Calculated properties

Formula  Space group  Functional  Calculated band gap [eV]
CdNaKO2  C2/c  HSE06  2.53